formula  symmetry  lab value  method  result
V6O11  P-1  -  r2SCAN+rVV10  mass density 4.76 g cm⁻³; decomposition energy (negative if stable) 0 meV/atom; atomisation energy per atom 6.30 eV per atom; DOS at the Fermi level 0.28 per eV per atom
hR24-WB3  R-3m  -  r2SCAN meta-GGA  mass density 9.82 g cm⁻³; decomposition energy (negative if stable) -23 meV/atom; atomisation energy per atom 6.95 eV per atom; DOS at the Fermi level 0.09 per eV per atom
cobalt boride Co3B  I-4  Co3B (Pnma): density = 8.131 g/cm³ (X-ray)  r2SCAN meta-GGA  mass density 8.49 g cm⁻³; decomposition energy (negative if stable) 38 meV/atom; atomisation energy per atom 5.20 eV per atom; DOS at the Fermi level 0.72 per eV per atom
double perovskite WMnCa2O6  -  -  r2SCAN+U  mass density 5.72 g cm⁻³; decomposition energy (negative if stable) -17 meV/atom